First-principles data

Crystal, Symmetry, Case, Functional, Remark, Result, lab value
alpha-LiSiNO, -, "(100) surface plane, 10.5 Å film", HSE06@PBE, -, valence band maximum below the vacuum level 7.00 eV, -
vanadium tantalum niobium carbide VTaNbC₃, "P3m1, No. 156", "neutral v_V center, 24-atom cell, from the pure elements", PET-OMat-S (machine-learned potential), -, E_f 4.16 eV, -
hafnium tantalum carbide HfTa₂C₃, "Immm, No. 71", -, GGA-PBEsol, -, electronic density of states near the Fermi level (within about 0.2 eV) 0.275 states/eV per atom, -
palladium, -, "(111) surface plane, 20.1 Å film", optB86b-vdW, -, electronic density of states near the Fermi level (within about 0.2 eV) 2.161 states/eV per atom, -
AlBN2, Pmc21, -, r²SCAN, -, ε(0) 10.7, -
hafnium titanium tin sulfide Hf₂TiSnS₈, "Cm, No. 8", -, r²SCAN, -, CBM effective mass 0.56 mₑ, -
ZnGeBr6, R3, "sheet, 3 layers", PBEsol+D3, doubtful, valence band maximum below the vacuum level 6.80 eV, -
zinc iodide, "P4₂/nmc, No. 137", "free-standing 2D crystal, 3 layers", HSE06@PBE, -, calculated smallest direct gap 3.511 eV, bulk ZnI2 (I41/acd): band gap 4.75 eV